r2SCAN+D3(BJ)-ATM predicts that the (11-20) surface of B5PAs3Sb (space group R3m) (3.4 Å film) (remark: doubtful: it includes the strain energy of another functional's geometry) has a surface energy of 1.15 J/m².